DFT results

## MgCa₅O₆ [C2/m, No. 12]
r2SCAN results
shear modulus: 84 GPa
Young's modulus: 204 GPa

## CdHgPCl [Pmma, No. 51]
r2SCAN+rVV10 results
shear modulus: 11 GPa
Young's modulus: 29 GPa

## antiperovskite InTi₃C
r2SCAN results
shear modulus: 99 GPa
Young's modulus: 245 GPa

## InY₄N₃ [P6₃/mmc, No. 194]
r2SCAN results
shear modulus: 80 GPa
Young's modulus: 195 GPa